{"formula": "GaSb", "case": "hydrogen on the antimony site", "xc": "r²SCAN+rVV10 with HSE06 band edges", "remark": "an unsure finite-size correction; spin-orbit coupling matters here, and is left out", "(0/2−) defect level above the top of the valence band [eV]": 0.37, "(0/2−) defect level below the bottom of the conduction band [eV]": 0.51}
{"formula": "aqueous cleavage of the Si-H bond of Si(SiH3)(NH2)(OH)-H (a cluster model of silicon with nitrogen) by HF", "case": "3 additional explicit water molecules, 1 M etchant, associative mechanism", "xc": "ωB97M-V/SMD//B3LYP-D4", "remark": "this method missed its lab check; the change with temperature is unreliable; probably overstates the barrier, as another protonated group would leave first", "ΔG‡(80 °C, largest rise from reactants or any earlier minimum, incl. off-path) [kJ mol⁻¹]": 99.5, "log10 of the Eyring rate constant per bond (s⁻¹) at 80 °C and 1 M etchant": -1.9}
{"formula": "Al(CH3CH(CH2)CH3)Cl2 adsorbed on Al/Co-terminated CoAl(110)", "xc": "rev-vdW-DF2", "remark": "some starts fell apart, so it may be short-lived", "longest intra-adsorbate Al-Cl bond length [Å]": 2.35}
{"formula": "fcc Al(111) with one adsorbed C atom per cell", "case": "111 Å² surface cell", "xc": "DFT-r2SCAN", "avg. Al-C bond length, deposit–substrate [Å]": 1.96}